First-principles data

Task: estimate the HSE06 hybrid DFT result for the (110) face of Ra2Si in Fm-3m (11.4 Å film).
Answer: ionization energy 2.48 eV

Task: estimate the r2SCAN+D3(BJ) result for the (100) face of Cd5OS4 in I-4m2 (4.1 Å film) (remark: doubtful: the cells may differ in a second way, such as a distortion that only some of them made, so their differences needn't come from the stated change).
Answer: ionization energy 5.93 eV

Q: What does HSEsol give for the (100) face of CdHg2SeO6 in P-1 (11.9 Å film)?
A: The ionization energy is 7.98 eV.

Task: estimate the optB88-vdW result for a 2D form of InSb5Se4Te5 (remark: doubtful).
Answer: ionization energy 5.20 eV

Task: estimate the DFT (PBEsol) result for the (110) face of CaMgF4 in C2/c (9.6 Å film).
Answer: ionization energy 7.31 eV

Q: What does r2SCAN meta-GGA give for the (10-10) face of Ge2Si in P-3m1 (10.3 Å film, hydrogen-capped)?
A: The ionization energy is 4.73 eV.

Q: What does DFT (PBEsol) give for the (010) surface of In3Se2S2 in C2/m (7.7 Å film)?
A: The ionization energy is 5.74 eV.

Q: What does DFT (PBEsol) give for the (100) face of MgHg4SeTe4 in Imm2 (4.6 Å film)?
A: The ionization energy is 5.11 eV.